DFT results

β-Si3N4(0001) with 6.0 NH2 and 6.0 NH per nm², then modified (added HCl: 2.7 per nm²), recoil ejection of NH4 from the surface, kick along the outward normal to the group NH4 as a whole, which has no covalent bonds to the surface and whose N lies 1.01 Å below the highest atom, 1.50 nm² cell at 0 K, one trajectory after a recoil of 5.961 eV by r2SCAN molecular dynamics -> maximum attractive force on the departing NH4 1.25 eV/Å, outward normal displacement Δz of NH4 at the force maximum 1.24 Å, NH4 exit angle relative to the normal as it clears the surface 1 °, tangential translational energy of the NH4 fragment as it breaks free of the surface 0.00 eV, KE_rot + KE_vib of NH4 as it clears the surface 0.00 eV, kinetic energy Ek of the slab as the NH4 comes free of the surface 0.07 eV